Computed values

compound, symmetry, system, theory, remark, magnetic moment per atom [Bohr magnetons per atom]
Ti3VO8, "Immm, #71", +1.5% biaxial strain in the (100) plane, HSE, -, 0.08
LaCoPtSi2, "P4/nmm, #129", on the lattice of LaIrPtSi2, HSE03, -, 0.16
Ru3Co4Sn2, P-3m1, -, r²SCAN, not the ground state, 0.73
UMn4Al8, I4/mmm, -, r²SCAN, -, 0.99
NaSr2Fe2N3, C2/c, -, r²SCAN, -, 0.00
Be5Fe, "F-43m, #216", -3% uniaxial strain along [001], optB88-vdW+SOC, -, 0.22
V3Mn2ReCo3Pt3, "P-1, #2", -0.75% biaxial strain in the (100) plane, GGA-PBEsol, doubtful, 0.27
FeSbO4 (iron antimonate), "I41md, #109", spins ferromagnetic, SCAN, -, 0.50
CmS2, "Fm-3m, #225", -, DFT-LDA, -, 2.00
FeRhPt4, "Amm2, #38", -, mBEEF, -, 0.96
Ir7Fe2, "P-31m, #162", -, HSE, not the ground state, 0.91
CoPt7, "Fm-3m, #225", -, HISS, doubtful, 0.67
Mg5Co6Al, Immm, -, r2SCAN+rVV10, -, 0.68
Ti4CrN5, "R-3m, #166", -, GGA-PBEsol, -, 0.21
Fe6InSb, "P4/mmm, #123", +1.2% biaxial strain in the (001) plane, HSE, -, 2.20
Mg2Sc3MnS8, "R-3m, #166", -, HSE, -, 0.29